NbSbO5 in P-1 by r²SCAN => incompressibility 129 GPa
CuAlGe2P4 in #7 by r²SCAN => incompressibility 92 GPa
half-Heusler ErNiSb in #216 by r2SCAN+rVV10 => incompressibility 107 GPa
TiNi6Pt4ZnAl8 in #123 by r²SCAN => incompressibility 190 GPa
La3NTe in P63/mmc by r2SCAN+rVV10 => incompressibility 64 GPa
Co3As2O6 in #55 by r2SCAN+U => incompressibility 51 GPa
Ag4Co3ReTe16 in #2 by r2SCAN+rVV10 => incompressibility 63 GPa
H8Si9C4O15F6 in #1 by r²SCAN => incompressibility 11 GPa
RbLaZn2Sb2O in #129 by r2SCAN+rVV10 => incompressibility 40 GPa
neptunium sesquitelluride in #62 by r2SCAN+rVV10 => incompressibility 52 GPa
Y2ThO4ClF in #164 by r²SCAN => incompressibility 59 GPa
NaSc3B4Sb2 in #164 by r²SCAN => incompressibility 103 GPa